amorphous InGaZnO₄ generated with a cooling rate of 270 K/ps, Zn atom (neighbours O at 1.92, 1.96, 2.00 and 2.33 Å; nearest metal Zn at 2.93 Å; 1.73 Å from the defect) at an O vacancy (charge +1; the missing O was bonded to 1 In and 2 Zn; nearest metals Zn at 1.7 Å, In at 1.9 Å, Zn at 2.3 Å, In at 3.3 Å and Zn at 3.3 Å)
functional: LAK on r2SCAN geometries
remark: not checked against measurements; a learned potential made the glass; it may ionize in a larger cell; the isotropic part lacks core polarization; this form is never the stable one in HSE06
isotropic ⁶⁷Zn hyperfine coupling: 44.8 MHz
principal ⁶⁷Zn hyperfine value (smallest in size): 39.0 MHz
principal ⁶⁷Zn hyperfine value (middle in size): 41.6 MHz
principal ⁶⁷Zn hyperfine value (largest in size): 53.9 MHz